First-principles data

1. bcc W(100) under a thin melt-quenched SiOCH layer, layer of 53 atoms per nm², mean of 2 samples, 161 Å² surface cell: DFT (r2SCAN) (remark: a learned potential made the layer; the bare face reconstructs in this cell) average W–C bond length between deposited atoms and the substrate 2.25 Å, average W–H bond length between deposited atoms and the substrate 1.90 Å, average W–O bond length between deposited atoms and the substrate 2.08 Å, average W–Si bond length between deposited atoms and the substrate 2.71 Å
2. bcc W(110) after random deposition of 7.9 C atoms/nm² and subsequent annealing, 2 structures sampled and averaged, surface repeat unit of 114 Å²: DFT (r2SCAN) average W–C bond length between deposited atoms and the substrate 2.15 Å
3. bcc W(110) capped with a thin melt-quenched SiC layer, layer coverage 44 nm⁻², mean over 2 configurations, surface supercell area 114 Å²: DFT (r2SCAN) (remark: a learned potential made the layer) average W–C bond length between deposited atoms and the substrate 2.26 Å, average W–Si bond length between deposited atoms and the substrate 2.67 Å